| crystal | case | theory | remark | E_sol (from bixbyite Gd2O3, releasing m-HfO2) [eV per Gd] |
|---|---|---|---|---|
| a free-standing (001) film of 6 cation layers cut from polar orthorhombic (Pca21) Hf0.5Zr0.5O2 | polar axis c, Hf and Zr in alternate planes, 1×2 cell, with 2 × (OH⁻ added on the positive face and H⁺ added on the negative face), doped with 2 Gd for Hf and 1 O vacancy per 53 Å² cell, dopants in the middle layers | r2SCAN+rVV10 | not checked against measurements; the doped film is only metastable | 0.140 |